Computed values

According to PBEsol, CsHI2 (space group I4/mcm) has an elastic constant C13 of 6.36 GPa, an elastic constant C33 of 11.19 GPa, an elastic constant C44 of 4.20 GPa, a Poisson's ratio (Hill average) of 0.294, a longitudinal speed of sound in a polycrystal of 1.936 km/s and a transverse speed of sound in a polycrystal of 1.045 km/s.